Calculated properties

Formula, Space group, System, Method, Remark, Result
TaTi3Si4, Pmmm, -, DFT-PBE, -, density of states within about 0.4 eV of the Fermi level 0.579 states/eV per atom
W3Mo2C2P3, P3m1, -, PBEsol+SOC, -, density of states within about 0.4 eV of the Fermi level 0.384 states/eV per atom
Nb3CN2, P-6m2, "oxygen dopant on a carbon site, substitution level 1/4", DFT-PBEsol, -, density of states within about 0.4 eV of the Fermi level 0.280 states/eV per atom
Ir3Pd2Ni3Si4, Pm, -, DFT-PBE, -, density of states within about 0.4 eV of the Fermi level 0.448 states/eV per atom
Al4B4N7As, Pm, "carbon dopant on a nitrogen site (site 2 of 7), 14.3% C doping", r2SCAN+rVV10, -, density of states within about 0.4 eV of the Fermi level 0.029 states/eV per atom
Si3GeC2, C2, -, GFN1-xTB (tight binding), doubtful: it relaxed to a cell whose proportions differ from the given one's by over 8%, density of states within about 0.4 eV of the Fermi level 0.158 states/eV per atom; energy of mixing from SiGe and SiC in the Imm2 structure 63.99 meV/atom
LiTi3S6, P-3m1, "hafnium dopant on a titanium site (site 2 of 2), substitution level 1/9", PBE+D3(BJ), doubtful, density of states within about 0.4 eV of the Fermi level 0.352 states/eV per atom
Ni2AuSn, Fm-3m, "neutral Ni-on-Sn antisite, 32-atom cell", PW91, -, density of states within about 0.4 eV of the Fermi level 0.680 states/eV per atom
SrCa5Nb2O8, I4/mmm, -, DFT-PBEsol, doubtful, density of states within about 0.4 eV of the Fermi level 0.396 states/eV per atom
ZnPb, Pm-3m, "neutral zinc on the lead site, supercell size: 32 atoms", DFT-r2SCAN, -, density of states within about 0.4 eV of the Fermi level 0.421 states/eV per atom
PdPtSTe, Pmm2, -, DFT-PBE, doubtful, density of states within about 0.4 eV of the Fermi level 0.208 states/eV per atom
Pt3Pd2Ni3Si4, Pm, "Ga substituting for Si (next to 2 Ni, 1 Pd and 4 Pt), 1 in 8", DFT-PBE, -, density of states within about 0.4 eV of the Fermi level 0.249 states/eV per atom